Calculated properties

## amorphous InGaZnO4 (a-InGaZnO4), O atom (bonded to 1 In and 2 Ga; to 1 In and 3 Ga without the defect; 1.86 Å from the defect) at an O vacancy holding one H (charge +1; as H on metal; the missing O was bonded to 2 Ga and 1 Zn; nearest metals Zn at 2.2 Å, Ga at 2.2 Å, Ga at 2.4 Å, Zn at 2.8 Å and Ga at 3.2 Å)
HSE06 on r2SCAN geometries results
remark: such values missed their lab check; a learned potential made the glass
oxygen-17 quadrupolar coupling C_Q: -4.81 MHz